Computed values

amorphous InGaZnO4 (cooled at 3 K/ps), O atom (bonded to 1 In, 1 Ga and 1 Zn; 3.75 Å from the defect) at an O vacancy (charge +2; the missing O was bonded to 2 In, 1 Ga and 1 Zn; nearest metals In at 2.3 Å, Zn at 2.4 Å, In at 2.4 Å, Ga at 2.7 Å and Zn at 3.2 Å) / HSE06 on r2SCAN geometries (remark: such values missed their lab check; a learned potential made the glass; the sign means little, as η is near 1) / ¹⁷O quadrupole coupling constant (C_Q) -3.07 MHz
amorphous oxide with a metal composition of In:Ga:Zn = 2:1:1, O atom (bonded to 1 In, 1 Ga and 1 Zn; 1.64 Å from the defect) at interstitial H (charge +1; as a hydroxyl; nearest metals Ga at 2.4 Å, In at 2.5 Å, Zn at 2.6 Å, In at 2.6 Å and Zn at 3.0 Å) / r²SCAN (remark: such values missed their lab check; a learned potential made the glass) / ¹⁷O quadrupole coupling constant (C_Q) -3.39 MHz / asymmetry parameter of the nuclear quadrupole interaction 0.75